{"compound": "PbHfF₈", "space_group": "#123", "method": "r2SCAN+rVV10", "ΔEf [eV/atom]": -3.01}